Task: estimate the PBE+D3(BJ) result for monoclinic In2GaSe2S in Cm.
Answer: m_e* 0.09 m₀

Q: What does LDA give for a neutral fluorine interstitial in orthorhombic NaLiAl2Se4 in C222_1 (supercell of 32 atoms) (remark: doubtful: the moment doesn't fit the electron count, so bands are partly filled on this k-mesh)?
A: The net spin magnetization integrated over the cell is 0.826 μB and the largest on-site spin moment is 0.130 μB.

Task: estimate the PBEsol result for monoclinic Y2HfSiO7 in Cm.
Answer: volume per atom 14 Å³ per atom

Q: What does PBE give for the (001) surface of monoclinic TaGeSi in C2 (film 6.7 angstroms in thickness)?
A: The electronic DOS in a window of about ±0.2 eV centered on the Fermi energy is 0.768 states/eV per atom.